Simulation summary

harmonic transition-state theory on rev-vdW-DF2 run on the reaction SiH2I2* → SiH2I* + I* on Si-terminated C54-TiSi2(111) precovered with 10.3 Cl per nm², 1.36 nm² cell (remark: this method missed its lab check on clean surfaces' barriers; the layer has a lower arrangement that the search missed; the barrier may be too high, as the path starts above the reactants' lowest state; the surface itself rearranges; counts from the reactant's rearranged layer; the top may be too high, as its layer is in a higher form than the reactant's; may include a further rebuilding of the surface; no saddle was found on the path) finished: log10 of the reactive sticking coefficient at 300 °C, neglecting site blocking by the layer = -19.1
RPBE//r²SCAN+rVV10 run on rearranged fluorinated (0001) surface of hexagonal La2O3, with F, after uptake of 6.7 HF per nm², removal of one surface atom as LaF3(g), surface area of 1.20 nm² per cell (remark: not checked against measurements; a rebuilt layer, which a real surface needn't reach; an upper bound) finished: energy cost of removal at the easiest site found, with any ligands abstracted from the surface = 2.86 eV
r²SCAN+rVV10 run on one B atom on free-standing monolayer h-BN, six-atom hole of one ring (remark: r2SCAN+rVV10 missed the one such barrier measured; the atom falls into the opening, which then holds it; leaving the opening costs more; changing places with one of the sheet's atoms may be far easier) finished: activation energy for crossing the sheet from the site where it lands = 0.00 eV
ωB97M-V/SMD//B3LYP-D4 run on the first transition state in the aqueous cleavage of the Si-N bond of SiF3-NHSiF3 (a cluster model of silicon nitride) by HF with H3O⁺, 3 further explicit waters, etchant at 1 mol/L, its parts already together, associative path; at this point: Si-F forms and H transfer finished: Wiberg bond order (WBO) of the silicon–nitrogen bond to the leaving group = 0.78, IAO atomic charge at the Si centre = 2.08 e, IAO-derived partial atomic charge on the N being displaced = -1.23 e, Wiberg bond order (WBO) of the forming silicon–fluorine bond = 0.10